transition-state theory on optB88-vdW//r2SCAN+rVV10 predicts that bis(ethylcyclopentadienyl)ruthenium adsorbed on a full inhibitor layer of butyltrihydroxysilane (bound by Si(nBu)(OH)3 + NH2* → SiC4H11O3* + NH3; 3.4 per nm²), less one molecule per cell, on amorphous Si3N4 with 4.3×10¹⁴ cm⁻² NH2 and 4.3×10¹⁴ cm⁻² NH (1.16 nm² periodic slab, gas held at 10 Pa) (remark: not checked against measurements; one patch of a glass that a learned potential made; the reference layer relaxed to a lower form; the slab has a lower form; with estimated vibrations) has a log₁₀ of the equilibrium fractional surface coverage of the undissociated molecule at 250 °C, reactions excluded of -0.1.

LAK + Boltzmann transport predicts that Si-terminated fluorite CoSi2(111) under a thin melt-quenched Ru layer (layer of 30 atoms per nm², mean of 2 samples, cut with its top layer 0.77 Å above the next (Co) layer, 147 Å² surface cell) (remark: the same calculation in r2SCAN missed its lab check on pure metals; a learned potential made the layer; so thin a layer can crystallize, which makes the result depend on the cell) has a 1 − p, with p the Fuchs specularity parameter (0 for specular reflection) of 0.688 and a one surface's contribution to (ρ − ρ_0)d in a thick film of 13.11 μΩ cm nm.

HSE06 hybrid DFT gives In-doped wurtzite Ga0.75Sc0.25N with In on 8.33% of cation sites (fully relaxed, single Ga32Sc12In4N48 SQS) (remark: the same calculation in r2SCAN+rVV10 missed its lab check) an optical dielectric constant normal to the c-axis of 5.39 and a high-frequency relative permittivity ε_∞ along c of 5.54.

LAK on r2SCAN geometries predicts that an O atom (bonded to 1 In, 1 Ga and 2 Zn; 3.70 Å from the defect) at an O vacancy holding one H (charge -1; as H on metal; the missing O was bonded to 1 In, 1 Ga and 1 Zn; nearest metals Ga at 1.4 Å, In at 1.7 Å, Zn at 2.2 Å, Zn at 3.3 Å and In at 3.5 Å) in InGaZnO4 in the amorphous state (remark: such values missed their lab check; a learned potential made the glass; metals trap two of the electrons, and in HSE06 such forms are almost never as stable as charge +1) has a ¹⁷O quadrupolar coupling constant C_Q of -2.19 MHz.